DFT results

## ordered Sn0.5Ge2.5C [#160]
DFT-r2SCAN results
density of states N(E) averaged over approximately EF ± 0.2 eV: 0.058 states/eV per atom

## Ir4Cu3 [#146], 10 GPa
SCAN+rVV10 results
density of states N(E) averaged over approximately EF ± 0.2 eV: 0.858 states/eV per atom

## LaRu2B2 [#70]
r²SCAN+rVV10 results
density of states N(E) averaged over approximately EF ± 0.2 eV: 0.398 states/eV per atom

## elemental phosphorus [#10], +0.5% uniaxial strain parallel to [010]
DFT (LDA) results
density of states N(E) averaged over approximately EF ± 0.2 eV: 0.042 states/eV per atom

## Ni3AuIn4 [#229]
r²SCAN+rVV10 results
density of states N(E) averaged over approximately EF ± 0.2 eV: 0.355 states/eV per atom

## VGa [#63], -1.5% (001) biaxial strain
DFT-PBEsol results
density of states N(E) averaged over approximately EF ± 0.2 eV: 0.515 states/eV per atom
mean Fermi speed: 2.848 10⁵ m/s
elastic strain energy: 4.865 meV atom⁻¹
average in-plane stress (σxx + σyy)/2 (tensile > 0): -4.022 GPa

## AuZn5 [#189], -0.5% (0001) biaxial strain
DFT (LDA) results
density of states N(E) averaged over approximately EF ± 0.2 eV: 0.182 states/eV per atom

## ZrCdGa2 [P4/mmm], at 1.5 GPa
SG4 results
density of states N(E) averaged over approximately EF ± 0.2 eV: 0.295 states/eV per atom
mean Fermi speed: 7.669 10⁵ m/s

## LaAg4Zn [#65]
DFT-HSE06 results
density of states N(E) averaged over approximately EF ± 0.2 eV: 0.472 states/eV per atom

## YScInAl [#99]
r²SCAN+SOC results
density of states N(E) averaged over approximately EF ± 0.2 eV: 0.463 states/eV per atom

## Ba2CaAl [#99]
DFT-r2SCAN results
density of states N(E) averaged over approximately EF ± 0.2 eV: 1.240 states/eV per atom
mean Fermi speed: 2.573 10⁵ m/s
unscreened plasma energy averaged over polarisation directions: 2.650 eV
bare in-plane plasma frequency ωp,ab: 2.908 eV
c-axis Drude plasma frequency: 2.040 eV
orientationally averaged ρλ figure of merit: 24.34 10⁻¹⁶ Ω m²

## L12 Ni3Ge, +1.6% uniaxial strain parallel to [111]
DFT-HSE06 results
density of states N(E) averaged over approximately EF ± 0.2 eV: 0.358 states/eV per atom
mean Fermi speed: 1.845 10⁵ m/s
elastic strain energy: 2.482 meV atom⁻¹
uniaxial stress (+ tensile, − compressive): 4.440 GPa

## LiZnGe [F-43m]
DFT-PBEsol results
density of states N(E) averaged over approximately EF ± 0.2 eV: 0.353 states/eV per atom
mean Fermi speed: 10.85 10⁵ m/s
modulus of rigidity (Hill average): 5.05 GPa
VRH Young's modulus: 14.65 GPa
C11: 55.19 GPa
C12: 47.38 GPa

## alpha-VIr [Cmmm], -1.5% uniaxial strain along [100], other dimensions held
DFT-HSE06 results
density of states N(E) averaged over approximately EF ± 0.2 eV: 0.143 states/eV per atom
elastic strain energy: 5.646 meV atom⁻¹
uniaxial stress (+ tensile, − compressive): -9.088 GPa

## marcasite-type nickel diselenide
WC results
density of states N(E) averaged over approximately EF ± 0.2 eV: 0.600 states/eV per atom

## NbTiC [#59]
SCAN+rVV10 results
density of states N(E) averaged over approximately EF ± 0.2 eV: 0.576 states/eV per atom